Within r2SCAN+rVV10, Zr2SbSe6 [C2/m, no. 12] is found to have an E_exf of 17.0 meV/Å², a layer exfoliation energy (ΔE_exf) of 72 meV per atom, an exfoliation energy E_exf referenced to a more stable stacking sequence of 18.8 meV/Å², a monolayer DOS at E_F of 0.22 per eV per atom and a monolayer work function of 5.81 eV.

Within r2SCAN with HSE06 band edges, Li2MgBr4 [Cmmm, no. 65] is found to have a p-type limit of E_F − E_V of 0.99 eV and an E_C − E_F at the n-type dopability limit of 1.48 eV.

A barium vacancy (VBa) in BaZn3Sn4O12 [Im-3, no. 204] was studied in r2SCAN with HSE06 band edges (remark: further charges may be stable), where its no. of unpaired electrons for defect charge +2 equals 0.00, its no. of unpaired electrons for defect charge -1 equals 1 and its no. of unpaired electrons for defect charge -2 equals 0.00.

Within r2SCAN, the (311) surface of Sc2TiRh5B2 [P4/mbm] (ending in half a plane of Rh over ScRhB) is found to have a surface energy of 2.22 J m-2.

Au on Na's site in Na2AuSb [Cmcm] (in the growth that favours it most) was studied in r2SCAN+rVV10 with HSE06 band edges, where its defect formation energy at mid-gap equals 0.56 eV.

the Y3Ru4Ge13 (100) surface [Pm-3n, no. 223] (terminated by Y2Ge5 over 2 Ge) was studied in r2SCAN, where its E_vac − E_F equals 3.97 eV.

the HfNb5C4 (001) surface [C2/m, no. 12] (terminated by half a plane of Nb over Nb and C) was studied in r2SCAN, where its surface energy equals 2.75 J m-2.

Within r2SCAN, the ScGaO3 (110) surface [C2/c, no. 15] (terminated by O over Sc) is found to have an out-of-plane displacement of outer oxygen atoms (positive away from the slab centre) of 0.00 Å.

Within r2SCAN with HSE06 band edges, a scandium antisite on the yttrium site (ScY) in Y3ScO6 [Ia-3, no. 206] is found to have a zero-phonon energy for electron capture at a centre of charge +1 of 4.61 eV, a Franck-Condon shift d_FC for capture of an electron by a center of charge +1 of 1.14 eV, an average vibrational quantum for electron capture by a centre of charge +1 of 53 meV, a lower-bound Huang-Rhys factor for capture of an electron by the defect with charge +1 of 21.3, a classical CC-diagram barrier to nonradiative electron trapping by a defect of charge +1 of 2.64 eV and a peak photon energy emitted if electron capture by the +1 charge state is radiative of 3.47 eV.

SrSb2F10 [Cc, no. 9] was studied in r2SCAN+rVV10, where its closest Sb–F contact distance equals 1.87 Å and its closest Sr–F contact distance equals 2.37 Å.

A defect pair of a carbon atom occupying an oxygen lattice site and a zinc atom occupying a gallium lattice site (CO–ZnGa) in β-Ga2O3 was studied in HSE06 (remark: shallow levels aren't counted), where its minimum stable charge equals -2 e.

Within HSE06, the (010) face of ivsite (Na3(HSO4)(SO4)) (terminated by half a plane of Na over O, from the bulk band edges) is found to have a VBM depth below vacuum of 6.19 eV.

Within r2SCAN, a defect pair of a germanium atom occupying an aluminum lattice site and a nitrogen atom occupying an oxygen lattice site (GeAl–NO) in corundum (Al2O3) is found to have a minimum energy found with respect to the nearest pair for charge 0 and defect–defect distance 3.22 Å of 0.95 eV, a minimum energy found with respect to the nearest pair for charge 0 and defect–defect distance 3.43 Å of 0.99 eV, a minimum energy found with respect to the nearest pair for charge 0 and defect–defect distance 3.56 Å of 1.01 eV, a minimum energy found with respect to the nearest pair for charge 0 and defect–defect distance 3.86 Å of 0.98 eV, a minimum energy found with respect to the nearest pair for charge 0 and defect–defect distance 4.16 Å of 0.96 eV and a minimum energy found with respect to the nearest pair for charge 0 and defect–defect distance 4.33 Å of 1.00 eV.

The (101) surface of YCo4B4 [P42/nmc] (ending in half a plane of Y2B2 over Co, Co2B3, Co, Co, Co2B3, Co, Y2B2 and Co) was studied in r2SCAN, where its out-of-plane displacement of outer boron atoms (positive away from the slab centre) equals -0.29 Å and its out-of-plane displacement of outer yttrium atoms (positive away from the slab centre) equals 0.01 Å.

Within r2SCAN with HSE06 band edges, a gallium vacancy (VGa) in CuMg2GaSe4 [I-42m, no. 121] (remark: further charges may be stable) is found to have a no. of unpaired electrons for defect charge +2 of 1, a no. of unpaired electrons for defect charge +1 of 0.00, a no. of unpaired electrons for defect charge -1 of 2, a no. of unpaired electrons for defect charge -2 of 1 and a no. of unpaired electrons for defect charge -3 of 0.00.

Zn vacancy in ZnBe3Se4 [P-43m] (in the growth that favours it most) was studied in r2SCAN with HSE06 band edges (remark: further charges may be stable), where its defect formation energy at the valence band maximum (q = +2) equals 1.93 eV, its defect formation energy at the valence band maximum (q = 0) equals 2.23 eV, its defect formation energy at the valence band maximum (q = -1) equals 2.50 eV and its defect formation energy at the valence band maximum (q = -2) equals 3.90 eV.

Within r2SCAN, the Gd2Si2O7 (010) surface [P21/c, no. 14] (terminated by O (out of GdO) over half a plane of O, half a plane of O, Si, O, Gd (out of GdO) and GdSiO) is found to have an out-of-plane displacement of outer oxygen atoms (positive away from the slab centre) of -1.46 Å.

Within r2SCAN+rVV10, the InGeS3 (100) surface [C2/m, no. 12] (terminated by S over S and InGe) is found to have a surface energy of 0.21 J m-2.

Within r2SCAN+rVV10 with HSE06 band edges, a fluorine vacancy (VF) in TiF4 [Pnma, no. 62] (4c site (0.3, 0.25, 0.42), most favorable growth conditions for this defect) (remark: further charges may be stable) is found to have a defect formation energy at the valence band maximum (q = +1) of -4.25 eV and a defect formation energy at the valence band maximum (q = 0) of 0.88 eV.

Within r2SCAN, the (11-1) surface of Cu2ZnSnSeS3 [P1] (ending in S over CuZn, from the bulk band edges) is found to have a conduction band minimum below the vacuum level of 5.25 eV.

Within r2SCAN, a dilute Bi solute in CaF2-type NiSi2 (remark: it replaces Si; with a chemical potential of -0.1 eV for the replaced atom) is found to have a solution energy referenced to the solute's elemental chemical potential of 3.02 eV.

A nitrogen atom occupying an oxygen lattice site (NO) in rutile HfO2 [P42/mnm, no. 136] was studied in r2SCAN with HSE06 band edges (remark: further charges may be stable), where its (0/-) level relative to the valence band maximum equals 1.90 eV and its (0/-) level's depth below the conduction band minimum equals 3.73 eV.

the Ba2Ca2BiSbS (112) surface [I4mm, no. 107] (terminated by half a plane of Ca over Ba and Sb, from the bulk band edges) was studied in HSE06, where its conduction band minimum below the vacuum level equals 1.72 eV.

Within r2SCAN, ordered Cd0.5Zn0.5S [P-4m2, no. 115] is found to have an enthalpy of formation of -0.88 eV per atom.